Calculated properties

LiTi2S4 [Fd-3m] / AM05 (remark: doubtful) / density of states within about 0.4 eV of the Fermi energy: 0.489 states/eV per atom / maximum site-projected spin moment: 0.000 μ_B
NbWS2Se2 [P3m1], neutral W vacancy, 24-atom cell / r2SCAN+SOC / density of states within about 0.4 eV of the Fermi energy: 0.626 states/eV per atom